compound, symmetry, theory, remark, average volume per atom [Å³/atom]
orthorhombic GaLuO3, -, r²SCAN+rVV10, -, 10.6
I4Na2Sn, "Cmmm, No. 65", PBEsol, -, 37.2
CoFeTi3Zn, "I4/mmm, No. 139", PBEsol, -, 13.3
Cu2S4V, "P-42m, No. 111", rVV10, -, 21.0
ordered MgCo2As0.5P1.5, "Amm2, No. 38", HSE06, -, 12.8
TiV5, "Cmmm, No. 65", r²SCAN+D3(BJ), -, 13.6
CoNi3Pt2, "Pm, No. 6", PET-OMat-S (machine-learned potential), -, 12.6
Mg2AlGa3S4Se4, P1, HSE06, -, 24.1
Y2Ir3Rh, R-3m, PBEsol, -, 17.4
Ag2AlF5, "I4mm, No. 107", r²SCAN+rVV10, doubtful: this method may have relaxed the cell to another structure than the given one, 13.1
HgS2Sn, "P-3m1, No. 164", PBEsol, -, 25.1
Mo3PdSe8, "R-3, No. 148", r²SCAN, -, 20.2
Au2PbSn3Sr3, "Cm, No. 8", PBEsol, -, 28.3
Ag2O4P, "Fddd, No. 70", PBEsol, -, 13.1
Hf3SnTe4, "I4mm, No. 107", r²SCAN+rVV10, -, 26.4
CaO6V2, "C2/c, No. 15", PBEsol, -, 16.0
IrPt2, "P-3m1, No. 164", PBEsol, -, 14.7
Ag2Pt2ScY, "Pm, No. 6", HSE06, -, 19.4
Al5Pd6, "Immm, No. 71", MEAM (force field), -, 14.0
BaIrNiZn, R3m, r²SCAN, -, 21.8
Au3Ge, "P63/mmc, No. 194", PET-MAD-S 1.6 (machine-learned potential), -, 17.8
Rh2AgSi, P4/mmm, PBEsol, -, 13.8
NSc3Si, "P4/mbm, No. 127", r²SCAN, -, 16.3
MgSc3SnZr3, "Pm, No. 6", HISS, -, 23.0
HfV5, "P2/m, No. 10", PBEsol, -, 14.3
HfNi2Si2, "I4/mmm, No. 139", PET-OMat-S (machine-learned potential), -, 13.5
ordered Cs0.8K0.2H, "R-3m, No. 166", LDA, -, 27.0
GdInNi2Pd2, "Imm2, No. 44", r²SCAN, -, 16.3
AsAuCuK4P, "Cm, No. 8", MACE-MPA-0 (machine-learned potential), -, 28.3
BaCaCuO3, "C2/m, No. 12", PBEsol, -, 14.3
Bi3SbSe2Te4, "Pm, No. 6", PET-OMAD-S+D3(BJ) (machine-learned potential), -, 29.4
Sc4RhPd3, P4/mmm, PET-MAD-S 1.6 (machine-learned potential), -, 17.5